Q: What does r²SCAN+rVV10//rev-vdW-DF2 give for the dissociation of adsorbed MoOCl₄ into adsorbed MoOCl₃ and Cl on B-precovered Mo(110) (23.2 B atoms per nm²) (cell cross-section 1.12 nm^2) (remark: the same calculation in rev-vdW-DF2 missed its lab check on clean surfaces' barriers; an adsorbed state may be short-lived)?
A: The energy barrier for the surface reaction from the adsorbed initial state is 0.26 eV.

Q: What does RPBE//rev-vdW-DF2 give for the CH₂NH* fragmentation step giving CH₂* + NH* on an Ru(101̄1) slab?
A: The energy barrier for the surface reaction from the adsorbed initial state is 1.17 eV and the energy of the activated complex relative to the reactant in the gas phase is -0.29 eV.